3R-tungsten diselenide [R3m], -0.5% biaxial strain in the (0001) plane by optB88-vdW -> calculated lowest direct band-gap energy E_dir 1.558 eV [experiment: unstrained WSe2 (2H, P63/mmc): smallest direct gap = 1.78 eV (single crystal, 117 K, A exciton series limit, n = 2 to 5, thickness above 200 nm, exciton absorption series)]
Mg2CdZnTe4 [P-4m2] by rMS-RPBEl -> calculated lowest direct band-gap energy E_dir 1.733 eV
Cd2HgMgS4 [R3m] by Hartree-Fock -> calculated lowest direct band-gap energy E_dir 7.948 eV
AlGa2NAs2 [Imm2], +0.75% uniaxial strain along [100] by HSE06 -> calculated lowest direct band-gap energy E_dir 0.483 eV
YSc2InN4 [I-4m2], -2.4% biaxial strain in the (001) plane, other dimensions held by HSE06 -> calculated lowest direct band-gap energy E_dir 1.790 eV
B2PAs [P-4m2], -1.5% biaxial strain in the (100) plane by HSE06 -> calculated lowest direct band-gap energy E_dir 1.699 eV, ΔE vs. the undeformed cell 7.554 meV atom⁻¹, ⟨σ_∥⟩ (tension positive) -6.588 GPa
Al5As4Sb [I-4m2] by rSCAN -> calculated lowest direct band-gap energy E_dir 1.506 eV
W2MoS4Se2 [P-6m2] by optB86b-vdW -> calculated lowest direct band-gap energy E_dir 1.073 eV